Simulation summary

At the PET-OMat-S (machine-learned potential) level, trigonal ordered Mg$_{0.5}$Zn$_{0.5}$Se$_{0.875}$Te$_{0.125}$ in P3m1, trigonal shows a bulk modulus of 47 GPa.
At the GGA-PBEsol level, monoclinic CdAsP in C2, monoclinic (on the lattice of CdSbP) (remark: doubtful: the gap is so narrow that the bands may be inverted) shows an electron effective mass of 0.12 electron masses.
At the rVV10 level, triclinic C$_{10}$H$_{10}$Cl$_{2}$HgN$_{6}$O$_{2}$ in P-1, triclinic (at 6 GPa) shows a lowest optical phonon at the zone centre (negative if imaginary) of 24.41 cm⁻¹.
At the HSE level, orthorhombic Bi$_{2}$O$_{2}$S (bismuth oxysulfide) in Pnnm, orthorhombic (+1.5% biaxial strain in the (100) plane, other dimensions held) shows a mean distance to the nearest neighbour of 2.349 Å, a shortest distance from O to its first shell of neighbours of 2.189 Å and a longest distance from O to its first shell of neighbours of 2.458 Å.
At the SevenNet-0 (machine-learned potential) level, La2Ir4GaGe3 in P-4m2 shows a lowest optical phonon at the zone centre (negative if imaginary) of 34.26 cm⁻¹.
In experiments on UAsSe (P4/nmm), the bulk modulus is 99 GPa. At the GGA-PBEsol level, tetragonal UAsSe in I4/mmm, tetragonal shows a bulk modulus of 96 GPa.
According to PET-OMat-S (machine-learned potential), orthorhombic Fe$_{4}$Co$_{3}$PdB$_{4}$ in Amm2, orthorhombic (remark: without LO-TO splitting) has a highest zone-center phonon of 529 cm⁻¹.
According to HSE, rhombohedral RbCuF$_{6}$ in R-3, rhombohedral (remark: doubtful: two programs disagree under PBEsol) has a volume of 16.1 Å³ per atom.
At the HSE level, Be2Ag4SiGeSe8 in Amm2 shows a calculated band gap of 1.07 eV.
At the optB88-vdW level, monoclinic C$_{2}$Cl$_{3}$N in P2$_{1}$/c, monoclinic (at 1.5 GPa) shows a calculated smallest direct gap of 4.196 eV.
According to r²SCAN, monoclinic MgAg$_{2}$SiTeSe$_{3}$ in Cm, monoclinic has a volume of 26.5 Å³ per atom.
According to r²SCAN, In4NSb3 in I-42m has a bulk modulus of 57 GPa.
According to r²SCAN+SOC, cubic BaCaRuAlO$_{6}$ in F-43m, cubic (remark: not the ground state) has a largest spin moment on one atom of 1.932 μB and a largest orbital moment on one atom, in size of 0.023 μB.
At the vdW-DF-C09 level, PbHg2ZnTe4 in I-4 shows a formation energy of -0.10 eV per atom.
According to HSE, tetragonal ordered Mg$_{0.4}$Hg$_{0.6}$Te in I-4m2, tetragonal (+0.8% biaxial strain in the (001) plane) has a calculated smallest direct gap of 1.045 eV, an energy relative to the unstrained cell of 0.565 meV/atom and a mean in-plane stress, positive in tension of 0.327 GPa.
According to r²SCAN+rVV10, tetragonal CrCoPt$_{6}$ in P4mm, tetragonal (+2% biaxial strain in the (001) plane) has a density of states within about 0.4 eV of the Fermi level of 1.005 states/eV per atom and a largest spin moment on one atom of 3.263 μB.
According to SCAN, GeSi3O8 in P2/m (on the lattice of SnSi3O8) has a calculated smallest direct gap of 3.582 eV.
At the r²SCAN level, orthorhombic Au$_{2}$CdSiSe$_{2}$Te$_{2}$ in Fmm2, orthorhombic (remark: without LO-TO splitting) shows a highest zone-center phonon of 356 cm⁻¹.
At the HSE level, Mn5Sn6 in Immm (on the lattice of Mn5Ga6) (remark: doubtful: it relaxed to a cell whose proportions differ from the given one's by over 8%) shows a magnetic moment of 1.57 μB per atom.
At the GGA-PBEsol level, triclinic ordered CuSn$_{0.5}$Si$_{0.5}$Br$_{6}$ in P-1, triclinic shows a density of states within about 0.4 eV of the Fermi level of 0.357 states/eV per atom.
According to HSE, tetragonal Nb$_{7}$Mo in I4/mmm, tetragonal has a formation energy of -0.03 eV per atom.
At the r²SCAN level, orthorhombic BaCu$_{2}$Se$_{2}$ in Pnma, orthorhombic (+2.4% biaxial strain in the (001) plane) shows a hole mass (harmonic mean over directions) of 0.441 m_e, an energy relative to the unstrained cell of 7.869 meV/atom and a mean in-plane stress, positive in tension of 2.380 GPa.
According to r²SCAN, tetragonal UGeO$_{4}$ in I4$_{1}$/amd, tetragonal has a magnetic moment of 0.33 μB per atom.
At the HSE06+D3 level, HfPt2S2Se4 in P3m1 (-2.4% biaxial strain in the (0001) plane, other dimensions held) shows a mean distance to the nearest neighbour of 2.477 Å, a shortest distance from Pt to its first shell of neighbours of 2.390 Å and a longest distance from Pt to its first shell of neighbours of 2.470 Å.